1. La6Ag2O (P21/c): DFT (r2SCAN) electron population outside the atomic regions per formula unit 0.09
2. fcc Cs: DFT (r2SCAN) electron population outside the atomic regions per formula unit 0.02